| compound | symmetry | case | functional | remark | result |
|---|---|---|---|---|---|
| diamond cubic Si | Fd-3m | Ge on Si's site next to a vacancy of Si, net spin 1 μB at charge +1 and 0 μB at charge 0 | DFT-r2SCAN | the spin is unsure; a lower electronic state was found; such values missed their lab check | effective vibrational energy ħΩ of the charge +1 state along the +1/0 configuration coordinate 13 meV; Franck–Condon energy EFC in final charge state 0, from the ground-state geometry of initial charge state +1 0.30 eV; Huang–Rhys factor in charge state 0, starting from the geometry of charge state +1 24; effective vibrational energy ħΩ of the charge 0 state along the +1/0 configuration coordinate 12 meV; spectral width of the emission at T = 0 K (e⁻ capture, initial q = +1) 0.03 eV |
| monoclinic ZrO2 | P21/c, No. 14 | H-F pair (H_i–F_i), charge -1, spin 1/2, about C1 symmetry, nucleus: Zr with 7 O at 2.08 to 2.27 Å, 3.24 Å from the atom with the most spin | r2SCAN on HSE06 geometries | hardly checked against measurements for such a metal; this charge is never the stable one; much of the isotropic part may be the PAW potential's error; the isotropic part is numerically unsure by about 3 MHz; the orbital term is left out, and may be large; the isotropic part lacks core polarization; in a test radical the isotropic part was over 25% off the all-electron value | ⁹¹Zr isotropic hyperfine coupling constant 23.9 MHz |
| CH3C(O)2CHC(CH2)O* dissociation to CH3C(O)2CHC(CH)O* + H* at the (10-11) surface of ruthenium | - | - | RPBE//rev-vdW-DF2 | - | activation energy from the adsorbed reactant 1.07 eV |
| SiH3F* -> SiH3* + F* on PtSi(011) with Si termination, in the b < a < c setting | - | - | harmonic transition-state theory on rev-vdW-DF2 | this method missed its lab check on barriers | decadic logarithm of the forward rate coefficient in s⁻¹ at 200 °C 5.7; decadic logarithm of the forward rate coefficient in s⁻¹ at 300 °C 6.7; decadic logarithm of the forward rate coefficient in s⁻¹ at 400 °C 7.4; lg(k_rev/s⁻¹) at 300 °C, site-normalised, unit coverages -4.2; log10 of the reactive sticking coefficient at 300 °C -6.0 |
| gas-phase ion-pair formation e⁻ + HfMe4 → HfMe3⁺ + CH3⁻ + e⁻ | - | - | B2GP-PLYP-D3(BJ)//ωB97X-D3(BJ) | not checked against measurements | thermodynamic threshold energy at 0 K 9.73 eV |
| gaseous Ni(O2CH)2⁺ | - | doublet, cation of: bis(formato)nickel | ωB97X-D3(BJ) | - | Hirshfeld charge on Ni 0.73 e; Hirshfeld charge on each formato ligand 0.13 e; Hirshfeld spin population on the Ni atom 1.13; Hirshfeld spin population on each formato ligand -0.06 |
| gaseous HfH3Cl | - | name: chlorotrihydridohafnium | r2SCAN-D4//ωB97X-D3(BJ) | not checked against measurements | VIE 10.69 eV; AIE (cation rearranges) 8.89 eV; electron affinity (vertical) 0.57 eV; EA_ad 0.75 eV; E(neutral) − E(anion) at the anion's equilibrium geometry 1.31 eV |
| bare (111) face of copper | - | full inhibitor layer of pyridine (bound by pyridine → C5H4N* + ½ H2), 1.48 nm² cell, 4.7 molecules per nm² | optB88-vdW//r2SCAN+rVV10 | r2SCAN+rVV10 missed its lab check on layers' densities and losses; the full layer is unfavourable at 200 °C and 100 Pa | average energy change of the reaction per molecule -0.15 eV; reaction energy of putting back the most weakly held molecule -0.11 eV |
| beta-Ga2O3 | C2/m | Ni on Ga's site, on the Ga site with 6 O neighbours at a mean 2.00 Å, net spin 0 μB at charge +1 and 1 μB at charge 0 | HSE06 + one-dimensional multiphonon theory | from an extrapolated curve; other routes probably dominate; such values missed their lab check badly, and real capture can be far faster | electron trapping cross-section at 300 K, direct multiphonon mechanism, trap charge +1 before capture 1.1e-24 cm²; electron trapping cross-section at 450 K, direct multiphonon mechanism, trap charge +1 before capture 1.3e-23 cm²; electron capture coefficient Cn at 300 K by direct multiphonon capture, initial charge state +1 2.5e-17 cm³/s |
| Au5Rb | P6/mmm, No. 191 | r2SCAN structure | DFT-r2SCAN | - | G/A (ballistic) across (0001) 0.449 ×10¹⁵ S/m²; G/A (ballistic) across (10-10) 0.339 ×10¹⁵ S/m²; G/A (ballistic) across (11-20) 0.343 ×10¹⁵ S/m²; G/A (ballistic) across (10-11) 0.434 ×10¹⁵ S/m² |
| originally adsorbate-free amorphous HfO2 following an uptake of 0.8 HBr per nm² | - | 1.20 nm² cell | RPBE//r2SCAN+rVV10 | one patch of a glass that a learned potential made | vacuum potential energy step change from the unmodified surface, relative to the deep-slab potential 0.14 eV |
| B-Ta2O5 | - | C on the Ta site | DFT-r2SCAN | this charge state isn't settled | Bader charge on C for defect charge state q = +3 2.37 e; Bader charge on C for defect charge state q = +2 2.37 e; Bader charge on C for defect charge state q = -1 2.38 e |
| the aqueous reaction H2O2 + Si(GeH3)2(OSiH3)2 → H2O + Si(GeH3)(OGeH3)(OSiH3)2 | - | undissociated molecules at 1 mol/L in pure water, no explicit solvent | PBE0-D3(BJ)/SMD//B3LYP-D4 | checked against only a few measurements | Gibbs free energy of reaction at 25 °C -451.0 kJ/mol |
| reaction Co(Me-amd)2* + O* → Co(CH3NC(CH3)NCH2)(Me-amd)* + OH* on Co(0001) | - | Me-amd: N,N'-dimethylacetamidinate | harmonic transition-state theory on RPBE//rev-vdW-DF2 | - | 200 °C forward rate constant per site at unit coverages, log10(k/s⁻¹) 4.2; 300 °C forward rate constant per site at unit coverages, log10(k/s⁻¹) 5.9; 400 °C forward rate constant per site at unit coverages, log10(k/s⁻¹) 7.0; lg(k_rev/s⁻¹) at 300 °C, site-normalised, unit coverages 10.4 |
| δ-ZnCl2(100) | - | reaction Zn* + PMe3(g) → Zn(PMe3)* at a top Zn atom (originally bonded to 4 Cl), 1.82 nm² cell | ωB97M-V//r2SCAN+rVV10 | not checked against measurements | ligand uptake energy (negative = exothermic) -1.06 eV |
| alpha-Al2O3 | R-3c | interstitial C, charge +4, no free-carrier scattering, 1e20 defects/cm³ | HSE06 (partly with r2SCAN force constants) + T-matrix and Boltzmann transport | the same calculation in r2SCAN missed its lab check on dopants that give free carriers; the defect's scattering is probably a little low | average inverse phonon lifetime due to defects at 2 THz 1.5 ns⁻¹; average inverse phonon lifetime due to defects at 3 THz 7.4 ns⁻¹; average inverse phonon lifetime due to defects at 4 THz 28 ns⁻¹; average inverse phonon lifetime due to defects at 6 THz 280 ns⁻¹; average inverse phonon lifetime due to defects at 8 THz 290 ns⁻¹; average inverse phonon lifetime due to defects at 12 THz 310 ns⁻¹ |